Ir(111), with a quarter layer of O in fcc hollows (2×2), Hf atom (bonded to 4 N, and to O and Ir of the surface) of intact adsorbed Hf(NMe2)4, coverage 0.98 per nm² / r²SCAN ΔSCF on r²SCAN+rVV10 geometries (remark: not checked against measurements; less sure for a transition metal in a compound) / core-level Hf 4f7/2 binding-energy shift (relative to Hf bonded to 4 N in gaseous Hf(NMe2)4, after adding the adsorbate-free surface's work function): 0.74 eV / initial-state part of the Hf 4f7/2 shift (relative to Hf bonded to 4 N in gaseous Hf(NMe2)4, after adding the adsorbate-free surface's work function): 2.67 eV / final-state (screening) part of the Hf 4f7/2 shift (relative to Hf bonded to 4 N in gaseous Hf(NMe2)4, after adding the adsorbate-free surface's work function): -1.93 eV
zinc-blende BP [F-43m], Zn on B's site / r²SCAN (remark: this charge state isn't settled) / Zn local moment for q = 0 (PAW sphere): 0.09 μ_B
Ir2Al9 [P21/c] / optB88-vdW//rev-vdW-DF2 / ΔHf(298 K), harmonic approximation: -0.553 eV atom⁻¹
NH₂/H-terminated Si(100)-(2×1) (one of each per dimer, all NH₂ on the same side of the dimer row), F atom (bonded to Si of the surface; one of 2 alike) of reacted F2 (split into 2 × F (on Si)), θ = 0.85 nm⁻² / PBEsol ΔSCF on r²SCAN+rVV10 geometries (remark: not checked against measurements; other products may be lower) / F 1s binding energy shift relative to F bonded to F in gas-phase F₂: -7.00 eV
Co(CO)(NO)/CoSi(100) with mixed Co/Si termination / r²SCAN+rVV10//rev-vdW-DF2 (remark: the same calculation in rev-vdW-DF2 missed its lab check; the slab's lower magnetic state isn't used) / formation energy with Co(s), CH₄(g), H₂O(g), NH₃(g) and H₂(g) as reference species: 3.48 eV
gas-phase dissociative electron attachment e⁻ + NbMe2 → NbMe⁻ + CH3 / CCSD(T)//ωB97X-D3(BJ) (remark: not checked against measurements; a ground state's spin is unsure) / thermodynamic energy threshold E_thr at 0 K: 2.02 eV
interstitial H at the Σ5 (310)[001] symmetric tilt grain boundary in bcc Mo, 1 H atom per 0.31 nm² of GB, loaded normal to the GB at 0 K, lateral dimensions fixed, 52-site bicrystal, minimum width 5.2 Å, GB spacing 13 Å, strain relative to the clean bicrystal length, tension positive / GGA-PBEsol / tensile stress at 0% strain: -1.3 GPa / tensile stress at 3% strain: 10.3 GPa / tensile stress at 6% strain: 19.5 GPa / tensile stress at 9% strain: 26.4 GPa / tensile stress at 12% strain: 27.4 GPa / tensile stress at 12.75% strain: 27.6 GPa
zinc-blende InP [F-43m], O on P's site next to interstitial H, charge +2, atom: O with 1 H at 0.98 Å and 2 In at 2.29 Å, part of the defect / r²SCAN ΔSCF (remark: such values missed their lab check; one k-point can split like atoms by about 0.3 eV) / O 1s XPS chemical shift vs. O on the P site (q = +1): 1.46 eV / initial-state contribution to the O 1s core-level shift relative to substitutional O on the P site in charge state +1: 0.26 eV / core-hole screening contribution to the O 1s binding-energy shift with respect to substitutional O_P with charge +1: 1.20 eV
bare Ru(0001), reaction Ru(EtCp)2 → C14H17Ru* + H* (by C-H scission; Ru(EtCp)2 = bis(ethylcyclopentadienyl)ruthenium) at a full inhibitor layer of thiophene (bound by thiophene → C4H4S*; 2.5 per nm²), less one molecule per cell,, 1.57 nm² cell / r²SCAN+rVV10 (remark: an unconfirmed saddle) / atoms-in-molecules (AIM) charge of the reacting Ru atom at the transition state: 0.14 e / atoms-in-molecules (AIM) charge of the reacting C atom at the transition state: -0.26 e / atoms-in-molecules (AIM) charge of the reacting H atom at the transition state: -0.06 e
the gas-phase reaction Si(NMe2)3(NC4H8) → Si(NMe2)3 + NC4H8, NC4H8: pyrrolidino / a collision-limit estimate on ωB97M(2)//PBE0-D3(BJ) (remark: not checked against measurements) / upper bound on log10(k∞/s⁻¹) at 200 °C: -24.9 / upper bound on log10(k∞/s⁻¹) at 300 °C: -16.9 / upper bound on log10(k∞/s⁻¹) at 400 °C: -11.3
rutile TiO2 with 1 La for Ti and 1 Sb for Ti in 8 formula units, lowest arrangement found, stress-free, space group C2, the ideal rutile cell's axes a ≤ b, single domain at 0 K and fixed strain / r²SCAN+rVV10 with its own Born charges and ε∞ (remark: this method missed its lab check; the rutile cell is partly reconstructed; functionals give different forms of the rutile cell; the cell is polar, so this may be a frozen ferroelectric's response; undoped rutile TiO2 comes out much too soft) / εa(0): 27.8 / static εr along b: 27.8 / static dielectric constant along c: 46.4
alpha-quartz SiO2 [P3221], C on Si's site next to N on O's site, charge -1, C1 symmetry / HSE06 at r²SCAN's lattice (remark: the structure may be metastable in r2SCAN) / d(C–N) at the defect: 1.328 angstrom
homogeneous gas-phase conversion of MoF₆ to Mo(N(CH₃)₂)F₅ by ligand exchange with Al(N(CH₃)₂)3 releasing Al(N(CH₃)₂)2F / ωB97X-D3(BJ) / molar entropy of the transition structure for elementary step 1 of 2 on the singlet PES relative to the separated reactants (298 K, 1 bar): -158.9 J/(mol K) / zero-point vibrational energy (ZPVE) of the transition state relative to the separated reactants for singlet step 1 of 2: 2.0 kJ/mol
amorphous Si3N4 with 4.3 F and 4.3 NH per nm², reaction F* + aniline → NHPh* + HF, 1.16 nm² cell / rev-vdW-DF2//r²SCAN+rVV10 (remark: r2SCAN+rVV10 missed its lab check on barriers; its edge-sharing tetrahedra may be unusually reactive; one patch of a glass that a learned potential made; the slab has a lower form) / activation energy Ea referenced to the adsorbed state: 1.48 eV / apparent activation energy relative to the separated reactants: 0.64 eV
hydroxylated m-ZrO₂(1̄11) surface (4.5 bridging OH/nm²), reaction O-[C3H9Si]* + MoCl5 → O-MoCl4* + [C3H9Si]Cl at a full inhibitor layer of (dimethylamino)trimethylsilane (bound by SiMe3(NMe2) + H* → SiC3H9* + C2H7N; 3.0 per nm²), 1.33 nm² of surface per supercell / r²SCAN+rVV10 (remark: not checked against measurements; a higher saddle may lie on the way; a surface atom is drawn up, over an unknown barrier; an unconfirmed saddle; other bonds change too) / apparent activation energy relative to the separated reactants: 0.20 eV / activation energy Ea referenced to the adsorbed state: 0.62 eV
shorted metal-ferroelectric-metal structure of Pca2_1 Hf₀.₅Zr₀.₅O₂(001) with W(110) as top and bottom electrodes, 8 cation planes thick, ordered alloy, bcc W strained to fit the film, abrupt single-domain model, polarization counted from cubic fluorite, with 1/2 O removed for each outermost cation at its top interface, polarized away from the top interface, at the interface that the polarization points toward / r²SCAN+rVV10 (remark: not checked against measurements) / N_contacts/A for Hf(film)–W(electrode): 15.1 per nm² / length of the shortest contact between hafnium in the film and tungsten in the electrode: 2.84 angstrom / mean separation of film Hf and electrode W atoms in contact across the interface: 3.30 angstrom